Simulation summary

According to PET-MAD-S 1.6+D3(BJ) (machine-learned potential), Ba2LaAuO6 in Fm-3m has a bulk modulus K of 119 GPa.

According to r2SCAN, In4NAs3 in P3m1 (on the lattice of In4NP3) has a N(E) within ~0.2 eV of EF of 0.064 states/eV per atom.